[DFT-r2SCAN] (101) Y₄Pd₃Ga₁₆ surface (P4/mmm, no. 123): surface energy = 1.1 J/m²
[strained cells' levels (r2SCAN, without spin-orbit coupling)] wurtz-kesterite Ag₂ZnSiS₄: holes' deformation potential = 2.0 eV
[DFT-r2SCAN] Bi₂₄Ta₂O₄₁ (P222, no. 16): shear modulus = 29 GPa, Young's modulus = 73 GPa
[Eliashberg theory (on r2SCAN's linear response, with PBEsol's spin-orbit correction)] LiSn4Se5 (I4/m): Sommerfeld coefficient γ in r2SCAN, with any correction for spin-orbit coupling = 13.97 mJ/(mol K²), superconducting temperature by anisotropic Eliashberg theory in r2SCAN, with any correction for spin-orbit coupling = 5.4 K, electron-phonon coupling λ = 0.93, superconducting temperature by isotropic Eliashberg theory in r2SCAN, with any correction for spin-orbit coupling = 5.3 K, spread of the superconducting gap over the Fermi surface in r2SCAN, with any correction for spin-orbit coupling = 26 %, London penetration depth without defects in r2SCAN, with any correction for spin-orbit coupling = 83 nm
[DFT-r2SCAN] Cu₂Te₃ (C2/m, no. 12): spin polarisation of the current, negative for the minority spin = 0.00 %, lowest plasma frequency of any direction = 3.14 eV, highest plasma frequency of any direction = 4.54 eV, resistivity times mean free path = 19.6 10⁻¹⁶ Ω m², resistivity times mean free path, along the best axis = 16.8 10⁻¹⁶ Ω m², resistivity times mean free path, along the worst axis = 28.7 10⁻¹⁶ Ω m²
[DFT-r2SCAN] B2 TiNi (Pm-3m, no. 221): bulk modulus = 175 GPa [lab value: bulk modulus 140 GPa (B2)]
[DFT-r2SCAN] (2-1-13) MgAg₃In₃ surface (R-3, no. 148): work function = 4.1 eV
[r2SCANh] Bi₃AlO₆ (Cmc2₁, no. 36): volume = 15 Å³ per atom
[r2SCAN+U] Ni2SiO4 (Fd-3m), (210) surface (remark: may be polar): surface energy = 1.9 J/m²
[r2SCAN+rVV10] In₆Se₃S₂ (R-3m, no. 166): computed band gap = 0.0 eV
[r2SCAN+U] CuZnW₂O₈ (P-1, no. 2): volume = 11 Å³ per atom
[r2SCAN+D4] PtS₂ (R-3m, no. 166): bulk modulus = 46 GPa
[TASK] In₃AlO₆ (R-3, no. 148): computed excess of the least direct gap over the band gap in TASK = 0.15 eV
[r2SCAN's bands fitted to HSE06's (with spin-orbit coupling)] InSe (P6₃mc, no. 186), temperature: 600, bands: hse06, carriers: electrons, doping: 19: band gap of the bands used, in HSE06 with spin-orbit coupling = 1.14 eV
[Boltzmann equation in r2SCAN+rVV10] dehydroxylated pyrophyllite (Al₂Si₄O₁₁) (P-1, no. 2): share of the lattice thermal conductivity that is tunnelling between modes at 300 K by the Boltzmann equation in r2SCAN = 8.00 %, ratio of the best direction's lattice thermal conductivity to the worst's at 300 K by the Boltzmann equation in r2SCAN = 7.75, lattice thermal conductivity in its worst direction at 300 K by the Boltzmann equation in r2SCAN = 1.56 W/(m K), mean width of the phonons, as a share of their frequency, at 300 K by the Boltzmann equation in r2SCAN = 2.50 %, mean lattice thermal conductivity in r2SCAN with dispersion forces at 300 K = 7.72 W/(m K)
[DFT-r2SCAN] Sc₂Rh₅ZnB₂ (P4/mbm, no. 127): energy of formation = -0.9 eV per atom
[DFT-r2SCAN] Ca₃AlGe₃ (Imm2, no. 44), spin-orbit: if heavy: phonon-limited resistivity at 300 K along the best direction in r2SCAN, with any correction for spin-orbit coupling = 49.26 μΩ cm, ratio of the highest to the lowest resistivity by direction in r2SCAN, with any correction for spin-orbit coupling = 4.68, phonon-limited resistivity at 77 K by Ziman's formula = 16.10 μΩ cm, rise of the phonon-limited resistivity with temperature at 300 K in r2SCAN, with any correction for spin-orbit coupling = 0.353 % per K, Drude lifetime of the electrons at 300 K in r2SCAN, with any correction for spin-orbit coupling = 6.9 fs, plasma energy in r2SCAN, with any correction for spin-orbit coupling = 2.85 eV
[DFT-r2SCAN] Th5As4Se (Immm), (103) surface: surface energy = 1.1 J/m²
[r2SCAN+rVV10] (010) PbSe surface (Cmcm, no. 63): surface energy = 0.2 J/m²
[DFT-PBEsol] ScV2Al4 (I4/mmm): computed band gap = 0.0 eV
[r2SCAN+U] Ba3Mn2RuO9 (Cm): computed band gap = 1.0 eV
[evGW0 from r2SCAN] Pb(BF4)Cl (Pmn21): least direct gap by evGW0 = 7.46 eV
[DFT-r2SCAN] TiW₇ (Im-3m, no. 229): density = 17.51 g/cm³, energy above competing phases = 7 meV/atom, cohesive energy = 7.62 eV/atom, states at Fermi level = 0.31 per eV per atom
[DFT-HSE06] RbLa₂CuS₄ (Cmcm, no. 63): computed least direct gap = 2.10 eV
[DFT-HSE06] CaTiGe2O6 (P21/c): computed band gap = 3.3 eV
[r2SCAN+rVV10] RbSb₅S₈ (Cm, no. 8): volume = 27 Å³ per atom
[AMSET without the carriers' screening of phonons (r2SCAN's bands fitted to HSE06's, with spin-orbit coupling)] La3Au3Sb4 (I-43d): mobility of holes at 900 K by AMSET = 21 cm²/(V s), peak power factor with holes at 900 K by AMSET = 44.3 μW/(cm K²), Seebeck coefficient with 10¹⁹ holes per cm³ at 900 K by AMSET = 443 μV/K, peak figure of merit with holes at 900 K for an assumed lattice = 2.14, mobility of holes at 900 K by AMSET along the second-best axis = 21 cm²/(V s), rate at which polar phonons scatter holes in the pure crystal at 900 K = 55.2 per ps
[phonons alone in r2SCAN, at 300 K] TmCu2Ge2 (I4/mmm): mean free path of electrons at 300 K in r2SCAN = 15.5 nm
[DD-r2SCANH with spin-orbit coupling] Cu₃TaTe₃S (R3m, no. 160): excess of the least direct gap over the band gap by DD-r2SCANH = 0.72 eV
[DFT-r2SCAN] alpha-ZnAl₂S₄: density = 3.27 g/cm³, energy above competing phases = -27 meV/atom, cohesive energy = 4.13 eV/atom [lab value: density 3.3 g/cm³ (spinel, experimental density)]
[r2SCAN+rVV10] AgCd₂AlSe₄ (I-42m, no. 121): density = 5.33 g/cm³, energy above competing phases = -1 meV/atom, cohesive energy = 3.27 eV/atom
[r2SCAN+U] rutile FeF₂ (P4₂/mnm, no. 136) (remark: without scattering by spins): lattice thermal conductivity along a at 300 K by the Boltzmann equation in r2SCAN+U = 8.05 W/(m K), lattice thermal conductivity along b at 300 K by the Boltzmann equation in r2SCAN+U = 8.05 W/(m K), lattice thermal conductivity along c at 300 K by the Boltzmann equation in r2SCAN+U = 11.24 W/(m K), lattice thermal conductivity in its best direction at 300 K by the Boltzmann equation in r2SCAN+U = 11.24 W/(m K), mean lattice thermal conductivity with one isotope of each element at 300 K by the Boltzmann equation in r2SCAN+U = 9.13 W/(m K)